DFT results

| Formula | Case | Theory | Minimum F-Rh distance from the solute [Å] | Bader charge of solute F [e] | Voronoi volume V<sub>V</sub> of solute F [Å^3] |
|---|---|---|---|---|---|
| fluorine at the Σ3 (112)[1-10] symmetric tilt grain boundary in fcc rhodium | lowest-energy site, one solute atom per 0.71 nm² | DFT-r2SCAN | 2.13 | -0.67 | 15.1 |